Simulation summary

VPt₂/CdTe(110) Schottky contact; r²SCAN with HSE06 band edges (remark: this method failed its lab check); Schottky barrier to the conduction band: -0.01 eV; Schottky barrier to the valence band: 1.25 eV
Cu(001) on ZrO2(001) (tetragonal zirconia structure); r²SCAN+rVV10 with HSE06 band edges; Schottky barrier to the conduction band: 1.12 eV [experimental value: Cu on ZrO2: Schottky barrier for electrons = 3.25 eV (ALD film on (100) Si, internal photoemission)]
Y₅Sn₃/4H-SiC(0001) Schottky contact; DFT-r2SCAN; interface energy per unit area: 1.78 J/m²
film of a-Zr₀.₈Hf₀.₂O₂ on InAs; DFT-r2SCAN (remark: a learned potential made the glass; this method failed its lab check); insulator density: 6.106 g/cc; electronic dielectric constant of the gate insulator: 4.510
single-layer antimonene in contact with Pt(110); r²SCAN+rVV10 (remark: the sheet didn't stay whole); W_ad (unrelaxed): 3.771 J/m²; interlayer spacing at the contact: 1.802 Å; contact work function: 5.442 eV; sheet-induced vacuum level shift: -1.140 eV
Pt₂Si(001) contact to Si(001) with phosphorus substituted for silicon at the interface, areal density 1.69 × 10¹⁴ cm⁻²; DFT-HSE06 (remark: the Fermi level reaches a band edge; an idealized interface; the same calculation in r2SCAN failed its lab check); electron Schottky barrier height shift, doped minus undoped: -0.30 eV
hexagonal Ti(0001)/tetragonal Cu₂HgSiTe₄(001) junction; r²SCAN+rVV10; minimum interfacial distance: 2.44 Å; interfacial dipole: 0.19 eV
trigonal Ta₂C(0001)/ε-GaSe(0001) junction; r²SCAN+rVV10; minimum interfacial distance: 2.57 Å; interfacial dipole: 0.00 eV
Zn₃Mn on an a-ZrO₂ substrate; DFT-r2SCAN (remark: a learned potential made the glass; this method failed a lab check: effective work function on HfO₂); Φ_m,eff: 3.813 eV
tetragonal AlInAs₂(001) [zincblende (100)]/γ-Li₃PO₄(101) junction; r²SCAN+rVV10; interfacial work of separation: 0.77 J/m²; minimum interfacial distance: 2.20 Å; interfacial dipole: 1.06 eV
Re₃Pd on an a-HfO₂ substrate; DFT-r2SCAN (remark: a learned potential made the glass; this method failed a lab check: effective work function on HfO₂); Φ_m,eff: 4.329 eV
hexagonal NbN(101̄0)/monoclinic ZnSiO₃(010) junction; r²SCAN+rVV10; minimum interfacial distance: 1.97 Å; interfacial dipole: 0.49 eV
cubic YB₆(111)/tetragonal NdOBr(001) junction; r²SCAN+rVV10 (remark: this method failed a lab check: work of separation); interfacial work of separation: 0.25 J/m²
Ag₃Sn/4H-SiC(0001̄) Schottky contact; r²SCAN with HSE06 band edges (remark: this method failed its lab check); Schottky barrier to the conduction band: 2.65 eV; Schottky barrier to the valence band: 0.49 eV
cubic AlAs(110)/pyrochlore La₂Zr₂O₇(110) interface; r²SCAN+rVV10 with HSE06 band edges; valence band lineup (AlAs measured from La₂Zr₂O₇): 2.89 eV; conduction band lineup (AlAs measured from La₂Zr₂O₇): -0.68 eV
GaAs on Ge(001) with N incorporated on Ge sites at the interface, areal density 0.78 × 10¹⁴ cm⁻²; DFT-r2SCAN; segregation energy from bulk Ge: -0.49 eV